{"compound": "YCoB5O10", "space_group": "P21/c", "method": "r2SCAN+U shifted to the HSE06 gap", "lowest photon energy with direct absorption coefficient α_dir ≥ 1 μm⁻¹ [eV]": 5.06, "calculated absorption onset relative to the band gap [eV]": 0.01, "lowest photon energy with direct absorption coefficient α_dir ≥ 10 μm⁻¹ [eV]": 7.71, "direct absorption coefficient at 589 nm [per μm]": 0.00, "photovoltaic efficiency limit of a 0.5 μm film from direct optical transitions [%]": 0.0}
{"compound": "Na3GdI2Br4", "space_group": "C2", "method": "r2SCAN+rVV10 shifted to the HSE06 gap", "refractive index at 589 nm at 20° to the c axis": 1.78, "b-axis refractive index at 589 nm": 1.80, "n (λ = 589 nm, E at 42° to a)": 1.80}
{"compound": "C10H10N8", "space_group": "P21/c", "method": "r2SCAN+rVV10", "⟨q_Bader⟩(C) [e]": 0.69, "⟨q_Bader⟩(H) [e]": 0.25, "⟨q_Bader⟩(N) [e]": -1.18}
{"compound": "FeTiO3", "space_group": "Cc", "method": "r2SCAN+U", "dE_g/dP [meV/GPa]": -13.7, "calculated bandgap volume deformation potential α_V [eV]": 2.43, "calculated rate of change of the minimum vertical gap with the natural logarithm of volume [eV]": 2.83, "d ln M/d ln V": 0.05, "bulk modulus of elasticity [GPa]": 178, "experiment": "FeTiO3 (ilmenite, R-3): bulk modulus = 170 GPa (298 K)"}